| Formula | Space group | System | Theory | Remark | Result |
|---|---|---|---|---|---|
| gas-phase dissociative ionization e⁻ + SiF2(OiPr) → SiF(OiPr) + F⁺ + 2 e⁻ | - | - | ωB97M-V//ωB97X-D3(BJ) | not checked against measurements | thermodynamic threshold energy at 0 K 21.73 eV |
| bcc Mo(110) / fluorite AuAl2(110) junction | - | listed from the bottom up, matched at 4:1 surface cells, strained by up to 2.4%, close-packed rows parallel | PBEsol with spin–orbit coupling + Landauer transport | the same calculation in r2SCAN missed its lab check on sharp joins of pure metals; an idealized interface | area-specific resistance 2.33 fΩ m²; mean reflection coefficient for electrons arriving from the bottom Mo layer 77.2 %; averaged electron reflection probability from the overlying AuAl<sub>2</sub> side 55.1 %; area-normalised Landauer conductance, G/A 0.2834 ×10¹⁵ S/m² |
| amorphous Al2O3 with 7.2 OH per nm² | - | reaction O-H* + Ru(tmm)(CO)3 → O-Ru(CO)3(tmm·H)* (Ru(tmm)(CO)3 = tricarbonyl(trimethylenemethane)ruthenium) at a full inhibitor layer of acetylacetone (enol) (bound by Hacac + OH* → C5H7O2* + H2O; 3.6 per nm²), 1.11 nm² cell | HSE06-D3(BJ)//r2SCAN+rVV10 | not checked against measurements; a higher saddle may lie on the way; a surface atom is drawn up, over an unknown barrier; an unconfirmed saddle; one patch of a glass that a learned potential made; the slab has a lower form | transition-state energy relative to the separated reactants 2.35 eV; E<sub>a</sub> from the adsorbed state 2.93 eV; change in transition-state energy due to the inhibitor (inhibited − uninhibited, most favorable site on each) 1.69 eV |
| gas-phase dissociative ionization e⁻ + ScCl2(OMe) → ScCl(OMe)⁺ + Cl + 2 e⁻ | - | - | ωB97M-V//ωB97X-D3(BJ) | not checked against measurements | thermodynamic threshold energy at 0 K 11.59 eV |
| tetragonal rutile SnO<sub>2</sub> | - | pair made of nitrogen incorporated on the oxygen sublattice and an oxygen vacancy, charge +1, atom: Sn with 1 N at 1.99 Å and 4 O at 1.99 to 2.07 Å, 2.0 Å from the defect | PBEsol ΔSCF on r2SCAN geometries | such values missed their lab check, which had only other elements | Sn 3d core-level shift relative to the perfect crystal 0.32 eV |
| LuTe<sub>3</sub> | Cmcm, No. 63 | axes a < c < b | r²SCAN | without dispersion, so weakly bound layers or chains may lie too far apart | lattice parameter a 4.301 angstrom; lattice constant b 25.974 angstrom; unit-cell parameter c 4.302 angstrom |
| the aqueous equilibrium [Ru(C2H3O2)(H2O)5]²⁺ ⇌ [Ru(C2H3O2)(OH)(H2O)4]⁺ + H⁺ | - | ligand, in any protonation state: acetate | PBE0-D3(BJ)/SMD//B3LYP-D4 with 12 explicit outer waters | the same calculation in ωB97M-V/SMD missed its lab check; the method's mean absolute error on like measurements is 2.2 log units; a structure keeps a stray imaginary mode | −log K<sub>a</sub> at 25 °C 1.5 |
| a-Si<sub>3</sub>N<sub>4</sub> with 4.3 NH<sub>2</sub>/nm² and 4.3 NH/nm² | - | reaction [C6H4S]H* + RuO4 → [C6H4S]ORuO2(OH)* at a full inhibitor layer of benzenethiol (bound by PhSH + NH2* → C6H5S* + NH3; 3.4 per nm²), less one molecule per cell,, 1.16 nm² cell | rev-vdW-DF2//r2SCAN+rVV10 | not checked against measurements; from a constrained structure, not a true saddle; its edge-sharing tetrahedra may be unusually reactive; one patch of a glass that a learned potential made; the slab has a lower form; the true top may be higher | transition-state energy relative to the separated reactants 0.30 eV; E<sub>a</sub> from the adsorbed state 0.70 eV |
| α-cristobalite SiO2(101) with 4.9 single silanols per nm² | - | reaction B-O-H* + HfCl4 → B-O-HfCl3* + HCl (next cycle's ligand exchange; following O-H* + BCl3 → O-BCl2* + HCl and then O-BCl2* + H2O → O-BCl(OH)* + HCl and then O-BCl(OH)* + H2O → O-B(OH)2* + HCl; the grafted B is bonded to one O of the surface), 1.63 nm² cell | HSE06-D3(BJ)//r2SCAN+rVV10 | r2SCAN+rVV10 missed its lab check on barriers | activation barrier from the adsorbed state 0.76 eV; transition-state energy relative to the separated reactants -0.36 eV; barrier for the back reaction of the adsorbed products 0.30 eV; overall energy barrier including desorption (largest rise from any state to a later one) 0.96 eV |
| non-crystalline In–Ga–Zn oxide with [In]:[Ga]:[Zn] = 3:1:2 | - | Zn atom (bonded to 4 O at 1.97 to 2.07 Å), defect-free, quenched sample 4 | r²SCAN | such values missed their lab check; a learned potential made the glass | QCC C_Q for Zn-67 27.7 MHz; quadrupolar asymmetry 0.33 |
| GaAs | F-43m, No. 216 | in compression along [100], other stresses relaxed | r²SCAN | - | ΔV/V<sub>0</sub> at a compressive strain of 0.8% -0.3 %; ΔV/V<sub>0</sub> at a compressive strain of 2% -0.8 %; ΔV/V<sub>0</sub> at a compressive strain of 4% -1.5 %; ΔV/V<sub>0</sub> at a compressive strain of 6% -2.2 %; ΔV/V<sub>0</sub> at a compressive strain of 8% -2.8 %; ΔV/V<sub>0</sub> at a compressive strain of 10% -3.4 % |
| reaction Al(Me-amd)Cl2* → Al(Me-amd)Cl* + Cl* on Al-terminated RuAl(100) | - | Me-amd: N,N'-dimethylacetamidinate | rev-vdW-DF2 | this method missed its lab check | forward activation barrier from the adsorbed reactant 0.47 eV; saddle-point energy with respect to the gaseous reactant -1.90 eV |
| gaseous ZrCl2(NH2) | - | name: amidodichlorozirconium | CCSD(T)//ωB97X-D3(BJ) | not checked against measurements | vertical IE 7.29 eV; adiabatic IP 7.17 eV; VEA 0.88 eV; electron affinity (adiabatic) 1.02 eV; VDE (anion) 1.24 eV |
| amorphous InGaZnO4 of low density (5.53 g/cm³) | - | O atom (bonded to 2 In and 2 Zn; 3.95 Å from the defect) at interstitial H (charge -1; as a hydroxyl; nearest metals Zn at 2.4 Å, Zn at 2.5 Å, Zn at 2.6 Å, In at 3.3 Å and Ga at 3.4 Å) | r²SCAN | such values missed their lab check; a learned potential made the glass; it may ionize in a larger cell; metals trap two of the electrons, and in HSE06 such forms are almost never as stable as charge +1; includes a lasting rearrangement of the glass | C_Q (e²qQ/h) of ¹⁷O 1.84 MHz; quadrupolar asymmetry 0.48 |
| slab model of the orthorhombic Pca21 HfO<sub>2</sub> (110) surface (free-standing, 8 cation layers) | - | polar axis c, with 3 HCl taken up on each face per 36 Å² cell | r2SCAN+rVV10 | not checked against measurements; some molecules are loosely bound and turn easily; sensitive to the arrangement of H | cation sublattice layer spacing L1–L2 (L1 at the face with the higher vacuum level E<sub>vac</sub>) 1.676 angstrom; cation sublattice layer spacing L2–L3 (L1 at the face with the higher vacuum level E<sub>vac</sub>) 1.987 angstrom; cation sublattice layer spacing L3–L4 (L1 at the face with the higher vacuum level E<sub>vac</sub>) 1.618 angstrom; cation sublattice layer spacing L4–L5 (L1 at the face with the higher vacuum level E<sub>vac</sub>) 2.022 angstrom; cation sublattice layer spacing L5–L6 (L1 at the face with the higher vacuum level E<sub>vac</sub>) 1.603 angstrom; cation sublattice layer spacing L6–L7 (L1 at the face with the higher vacuum level E<sub>vac</sub>) 2.015 angstrom |
| Si<sub>0.5</sub>Ge<sub>0.5</sub>(100)-(2×1) surface, each dimer atom capped by one H | - | etch step (*Ge)2GeH2 + H(g) → (*Ge)GeH3 + *Ge• (H• breaking the Ge-Ge back bond; once the site has reacted with 1 H2), 1.22 nm² cell | r2SCAN+rVV10 | one random arrangement of the alloy | d(Ge–H) of the new bond in the product 1.54 angstrom |
| surface decomposition of CH<sub>3</sub>C(CH)OH* to CH<sub>3</sub>C(CH)O* + H* on the Si termination of NiSi<sub>2</sub>(111) | - | - | rev-vdW-DF2 | - | d(O–H) at the transition state for the bond being cleaved 1.29 angstrom; magnitude of the imaginary vibrational wavenumber at the saddle point, slab kept rigid 1354 cm-1; net Bader charge of the adsorbate at the transition state -1.11 e; zero-point energy correction to the forward activation energy -0.19 eV |
| a free-standing (0001) film of 7 cation layers cut from wurtzite (P63mc) ZnO | - | bare | LDA on r2SCAN+rVV10 geometries | not checked against measurements; unsure, as the film's gap is nearly or fully closed in r2SCAN+rVV10; includes the effect of the field from its faces' net charge | surface excess energy per unit area relative to the parent crystal, averaged over both sides 1.781 J/m²; energy relative to bulk wurtzite (P63mc) 287.1 meV per cation |
| an adlayer of PF3 on Co/Si-terminated CoSi2(110) | - | 1.21 nm² cell | rev-vdW-DF2 | - | φ (coverage 3.3 nm⁻²) 5.57 eV; mean net charge per adsorbate from Bader analysis, coverage 3.3 per nm² -0.05 e; φ (coverage 4.1 nm⁻²) 5.54 eV; mean net charge per adsorbate from Bader analysis, coverage 4.1 per nm² -0.06 e; φ (coverage 4.9 nm⁻²) 5.48 eV; mean net charge per adsorbate from Bader analysis, coverage 4.9 per nm² -0.06 e |
| gas-phase dissociative ionization e⁻ + MoO2Me → MoO2 + CH3⁺ + 2 e⁻ | - | - | CCSD(T)//ωB97X-D3(BJ) | not checked against measurements; some of this molecule's thresholds have a large triples correction | thermodynamic threshold energy at 0 K 12.83 eV |
| Ru-adsorbed fcc Rh(100), 1 Ru atom per simulation cell | - | 116 Å² surface cell | r²SCAN | not checked against measurements; a lower electronic state was found but not used | fraction of reflected electrons with conserved in-plane wavevector 0.62; fraction of electron reflection that is interband 0.36 |
| the reactant complex of the gas-phase abstraction CrO2Cl2 + H → CrO2Cl + HCl | - | doublet | r2SCAN-D4//ωB97X-D3(BJ) | not checked against measurements | enthalpy relative to the separated reactants at 298 K -1.0 kJ mol⁻¹ |
| gas-phase dissociative ionization e⁻ + WCpH → WH + Cp⁺ + 2 e⁻ | - | - | ωB97M-V//ωB97X-D3(BJ) | not checked against measurements | thermodynamic threshold energy at 0 K 12.45 eV |
| scission of surface-bound SiH<sub>2</sub>OH into surface-bound SiH<sub>2</sub> and OH on Ru(10-15) | - | - | harmonic transition-state theory on r2SCAN+rVV10//rev-vdW-DF2 | the same calculation in rev-vdW-DF2 missed its lab check on barriers; a bond is so stretched that an adsorbate may be little more than its pieces; the barrier may be far too high, as the path may not begin at the reactant's lowest pose | log10 of the forward rate constant in s⁻¹ at 200 °C 0.3; log10 of the forward rate constant in s⁻¹ at 300 °C 2.4; log10 of the forward rate constant in s⁻¹ at 400 °C 3.9 |
| isolated neutral O–Kr diatomic system | - | lowest electronic state found, relative to the separate atoms | scalar-relativistic CCSD(T) | not checked against measurements | interatomic potential at 0.15 Å 9610.8 eV; interatomic potential at 0.2 Å 5567.8 eV; interatomic potential at 0.25 Å 3596.2 eV; interatomic potential at 0.3 Å 2384.7 eV; interatomic potential at 0.35 Å 1625.6 eV; interatomic potential at 0.4 Å 1142.2 eV |
| XeF2 adsorbed on Si(100)-(2×1), with one OH and one H on each dimer, and every OH on the same side of the row | - | coverage 0.85 per nm², intact | RPBE-D3//r2SCAN+rVV10 | not checked against measurements; at best metastable, as a reacted form is lower in r2SCAN+rVV10 | adsorbate binding energy E<sub>b</sub> (more negative = stronger binding) -0.35 eV |
| OH-terminated β-Ga<sub>2</sub>O<sub>3</sub>(010) with 5.8 terminal OH/nm² plus 5.8 bridging OH/nm² | - | reaction O-H* + InCl3 → O-InCl2* + HCl (first ligand exchange), 1.37 nm² cell | r2SCAN+rVV10 | not checked against measurements | adsorption energy of the reactant before it reacts (negative values mean binding) -2.37 eV; net reaction energy including product desorption, from separated reactants to separated products 0.08 eV; energy of the separated products relative to the separated reactants, at the best site found -1.61 eV |
| surface reaction WO<sub>2</sub>Cl<sub>2</sub>_ads + H_ads → WO<sub>2</sub>Cl_ads + HCl_ads on Si-terminated tetragonal WSi<sub>2</sub>(112) | - | - | harmonic transition-state theory on r2SCAN+rVV10//rev-vdW-DF2 | the same calculation in rev-vdW-DF2 missed its lab check on barriers | log10 of the forward rate coefficient in s⁻¹ per surface site at 200 °C, for unit coverages of the reactants -7.3; log10 of the forward rate coefficient in s⁻¹ per surface site at 300 °C, for unit coverages of the reactants -3.8; log10 of the forward rate coefficient in s⁻¹ per surface site at 400 °C, for unit coverages of the reactants -1.3; log₁₀(k_−1/s⁻¹), reverse step, per site with θ = 1 for each reacting adsorbate, T = 300 °C 3.5 |
| amorphous indium gallium oxide (In:Ga = 1:1 in atomic ratio) with interstitial hydrogen | - | charge +1, as a hydroxyl whose O is bonded to In at 2.26 Å, In at 2.28 Å, In at 2.33 Å, with the next O 1.89 Å from H | r²SCAN | a learned potential made the glass; this method's wavenumbers just missed their lab check | harmonic O–H stretch wavenumber 3451 cm-1; O–H distance 0.980 angstrom; H Bader charge 0.60 e |
| MoO<sub>2</sub>Cl<sub>2</sub> adsorbate on a clean In<sub>0.5</sub>Ga<sub>0.5</sub>As(110) substrate | - | coverage 0.69 per nm², intact | rev-vdW-DF2//r2SCAN+rVV10 | the same calculation in r2SCAN+rVV10 missed its lab check; the alloy is an ordered stand-in | adsorbate binding energy E<sub>b</sub> (more negative = stronger binding) -1.29 eV |
| non-crystalline In–Ga–Zn oxide with [In]:[Ga]:[Zn] = 2:1:1 | - | Zn atom (neighbours O at 1.96, 1.97, 2.01 and 2.05 Å; nearest metal Ga at 2.91 Å; 2.12 Å from the defect) at an O vacancy (charge +2; the missing O was bonded to 2 In and 2 Zn; nearest metals Zn at 1.8 Å, Zn at 2.1 Å, In at 2.3 Å, In at 2.7 Å and Ga at 3.3 Å) | HSE06 on r2SCAN geometries | such values missed their lab check; a learned potential made the glass; includes a lasting rearrangement of the glass | QCC C_Q for Zn-67 17.8 MHz; quadrupolar asymmetry 0.45 |
| gaseous SiMe2(NH2)⁺ | - | singlet, cation of: amidodimethylsilicon | ωB97X-D3(BJ) | - | ZPE 2.757 eV |